| Compound | Space group | Functional | Computed band gap [eV] |
|---|---|---|---|
| MgTlAs | F-43m | HSE | 0.61 |